Computed values

In2O3 in the amorphous state, O atom (bonded to 3 In at 2.14 to 2.27 Å), pristine, quenched model 2; DFT (r2SCAN) (remark: such values missed their lab check; a learned potential made the glass; the sign means little, as η is near 1); NQCC C_Q for ¹⁷O -3.80 MHz; EFG tensor asymmetry 0.90
gas-phase release of a singly charged iodine cation from RhI(CO)2⁺ to form Rh(CO)2; ωB97M-V//ωB97X-D3(BJ) (remark: not checked against measurements; includes a large, rough spin-orbit shift); energy of dissociation at 0 K 4.12 eV
wurtzite Al0.67Sc0.33N alloyed with Lu at 16.7% of the cation sites, relaxed lattice parameters and positions (zero stress), one Al24Sc16Lu8N48 SQS, no configurational averaging; DFT (LDA); static relative permittivity εr normal to c at constant strain 10.58; static dielectric tensor component ε33 at fixed strain 17.60
cluster of 5 Mo atoms on the bare (0001) surface of α-Al2O3, most stable flat-lying geometry; r²SCAN+rVV10 (remark: the flat form isn't level); shortest Mo-Mo distance in the cluster 2.27 angstrom; d_min to surface O 2.09 angstrom; sum of the Bader charges of the cluster atoms 0.56 e; total Hirshfeld spin moment of the cluster 1.7 μ_B; E_adh (vs. isolated cluster at its as-adsorbed geometry, positive if bound) 8.04 eV
free-standing (110) slab of tetragonal (P42/nmc) ZrO2 with 4 cation layers, indexing cell: 3.6 × 3.6 × 5.2 Å, surface substitution: O → 2 F, count on each face: 2 per 26 Å² cell; HSE06 on r²SCAN+rVV10 geometries (remark: not checked against measurements; the film left that phase as it relaxed, and what it became depends on the search; the bare film was held to its symmetry); ΔE per O → 2 F exchange vs. the bare slab (HF in, H2O out, negative if favorable) -2.939 eV
short-circuited Pt(001)/BaTiO3(001)/Pt(001) capacitor with a tetragonal P4mm film, 21 cation planes thick, ending in TiO2, fcc Pt strained to fit the film, abrupt single-domain model, at the interface that the polarization points toward; r²SCAN+rVV10 (remark: not checked against measurements); N_contacts/A for O(film)–Pt(electrode) 12.7 per nm²; minimum O(film)–Pt(electrode) interatomic distance d_min 2.14 angstrom; mean contact distance between the film's oxygen and the electrode's platinum atoms 2.14 angstrom; N_contacts/A for Ti(film)–Pt(electrode) 25.4 per nm²; minimum Ti(film)–Pt(electrode) interatomic distance d_min 2.82 angstrom; mean contact distance between the film's titanium and the electrode's platinum atoms 2.82 angstrom
germanium, Sb–vacancy pair (E center) (Sb_Ge–V_Ge), overall spin moment 2 μB when the defect charge is -1, 1 μB when it is -2; HISS (remark: the spin is unsure; this method missed its lab check); E(−2/−1) - E_VBM 0.60 eV; E_CBM - E(−2/−1) 0.46 eV
the gas-phase ligand exchange Al(CH3CH(CH3)O)(CH3)2 + SiH3N(CH3)2 → Al(CH3CH(CH3)O)(N(CH3)2)(CH3) + SiH3CH3; ωB97X-D3(BJ); bond length r(Al–C) (reactant 1, reacting bond) 1.95 angstrom; Al-C Mayer BO (reacting bond, reactant 1) 1.08; q(Al) (Hirshfeld, reactant 1) 0.61 e; length of the reacting Si–N bond in the second reactant 1.72 angstrom; Mayer bond order of the reacting Si-N bond in the second reactant 1.11; Si Hirshfeld charge (reactant 2) 0.34 e
RuSi (space group Pm-3m), Co on Si's site; RPBE + defect scattering theory (remark: not checked against measurements; may not be converged with the cell's size; the functionals differ widely); residual resistivity per atomic percent in the dilute limit 13.6 μΩ cm per at.%
nickel, Ni-vacancy-assisted migration of Ni-site Ru, path: the lowest for long-range travel; RPBE (remark: a rival form or path lies close; this method missed its lab check); lowest principal component of the activation elastic dipole tensor, transition state minus the orientation average of the ground state (positive if the crystal expands) -3.6 eV; ΔP2 (ΔP1 ≤ ΔP2 ≤ ΔP3), principal values of the saddle-point elastic dipole minus the orientation-averaged ground-state dipole, positive = expansive 0.8 eV; maximum eigenvalue of the elastic dipole difference P_saddle − ⟨Pgs⟩, with ⟨ ⟩ the average over orientations (positive = expansive) 7.0 eV
amorphous Si3N4 with 4.3 NH2 and 4.3 NH per nm², tricarbonyl(1,3-cyclohexadiene)ruthenium adsorbed, 1.16 nm² cell, gas at 10 Pa; transition-state theory on ωB97M-V//r²SCAN+rVV10 (remark: not checked against measurements; one patch of a glass that a learned potential made; the slab has a lower form); log10 of the fractional coverage of physisorbed or chemisorbed intact molecules in equilibrium with the gas at 250 °C, not counting reactions -6.3
pristine Ir(111), C atom (in CH3; bonded to 3 H, and to Ir of the surface) of reacted ZnMe2 (split into CH3Zn (on Ir) and CH3 (on Ir)), at a coverage of 0.98/nm²; r²SCAN on r²SCAN+rVV10 geometries (remark: other products may be lower); ground-state Bader charge of C -0.16 e; QTAIM charge of C in the presence of the core hole, including the hole's charge -1.11 e; Bader electrons gained by the adsorbate upon core-hole creation (overestimates the charge transfer) 0.72
cyclopentadiene molecule adsorbed on the (110) face of molybdenum; detailed balance with unit sticking on rev-vdW-DF2 (remark: this method missed its lab check on binding energies); lg(k_des/s⁻¹) at T = 200 °C -8.9; lg(k_des/s⁻¹) at T = 300 °C -4.2; lg(k_des/s⁻¹) at T = 400 °C -0.9
strontium triarsenide (space group C2/m, no. 12), r2SCAN-optimized geometry, lattice parameters a > b > c; HSE06 + Boltzmann transport with a constant relaxation time (remark: the same calculation in r2SCAN missed its lab check on Hall coefficients for a constant mean free path; without dispersion, so weakly bound layers or chains may lie too far apart; its Fermi surface is small, so slight doping could change this greatly; this method found a gap on its coarse mesh, which may be false; the mean Hall coefficient's sign depends on the scattering that is assumed; so anisotropic that a polycrystal's value can lie far from the mean); 295 K ordinary Hall coeff. (low field, avg. over directions, − for electrons, + for holes) -2860 ×10⁻¹⁰ m³/C
bare non-crystalline InGaZnO4, surface Zn atom (bonded to 3 O, and to N of the adsorbate; 1.5 Å below the adsorbate-free surface's top heavy atom) beside intact adsorbed ZrCp(NMe2)3, at a coverage of 0.86/nm²; r²SCAN+rVV10 (remark: one small patch, and a learned potential made the glass; at best metastable, as a reacted form is lower); shortest Zn–O bond 1.95 angstrom; maximum Zn–O bond length 2.09 angstrom; Zn–N(ads) bond length 2.06 angstrom
(110)-oriented silicon with hydrogen surface termination outside the reaction site, band of the torsion of SiH bonded to Si (mixed with the bend of H bonded to two Si; one mode per cell) at the reacting site after the step SiH3* → SiH* + H2(g) (at two bonded surface atoms (Si-SiH3 and Si-H)), cell area 1.3 nm²; r²SCAN+rVV10 (remark: the product may have lower forms); harmonic frequency 518 cm^-1; vibrational wavenumber in the harmonic approximation with hydrogen exchanged for deuterium 382 cm^-1
lanthanum oxide (space group P-3m1, no. 164), A-type structure, in tension along [10-10], other stresses relaxed; DFT (r2SCAN); small-strain Young's modulus 85 GPa
In at an Ta site in a-Ta2N, arithmetic mean over sites; DFT (r2SCAN) (remark: not checked against measurements; a learned potential made the glass; only 1 site gave a value; sites were chosen for an easy hop of the host's atom); Eb(solute–V_Ta), neighbouring pair, positive for attraction 0.90 eV
single Cu self-adatom on Cu(100) under 1.5% biaxial compression; transition-state theory on r²SCAN+rVV10 (remark: not checked against measurements; the prefactor is assumed, and may be tenfold off); Γex per path for adatom exchange with a surface atom at 25 °C 3e-06 s⁻¹; Γex per path for adatom exchange with a surface atom at 100 °C 0.013 s⁻¹; Γex per path for adatom exchange with a surface atom at 250 °C 180 s⁻¹; Γex per path for adatom exchange with a surface atom at 400 °C 35000 s⁻¹
Si(001)–SiO2 interface model 4, model's 7 Si atoms bonded to two O and two Si in the Si in a stack; PBEsol on HSE06 geometries (remark: atoms' shifts narrowly missed their lab check; one small model of the interface; the frozen core made Si's shifts 12% too large in test molecules); site-averaged Si 2p XPS binding energy shift from the mean peak position inside the Si (initial-state approximation) 0.86 eV; minimum Si 2p binding energy shift without final-state screening, measured from the average line inside the silicon 0.59 eV; maximum initial-state contribution to the Si 2p binding-energy shift relative to the average line in the Si interior 1.02 eV
the gas-phase reaction CH2CCCCH2 → CH2CCCCH + H; r²SCAN-D4//PBE0-D3(BJ); ΔrH(298 K) 332.1 kJ mol⁻¹
gallium antimonide, Mo at the Ga position; hybrid DFT (HSE06); highest stable defect charge state 1 e; minimum stable charge q_min -1 e
amorphous oxide with a metal composition of In:Ga:Zn = 1:2:1, O atom (bonded to 2 Ga and 1 Zn; 3.50 Å from the defect) at an O vacancy (charge +2; the missing O was bonded to 1 In and 2 Ga; nearest metals In at 1.8 Å, Ga at 2.1 Å, Ga at 2.9 Å, Zn at 3.2 Å and Ga at 3.3 Å); HSE06 on r²SCAN geometries (remark: such values missed their lab check; a learned potential made the glass); NQCC C_Q for ¹⁷O -2.69 MHz
gas-phase reaction Zr(MeCp)(NH2)3 → Zr(MeCp)(NH2)2 + NH2; ωB97M(2)//PBE0-D3(BJ) (remark: not checked against measurements); bond dissociation energy at 298 K (as an enthalpy) 399.9 kJ mol⁻¹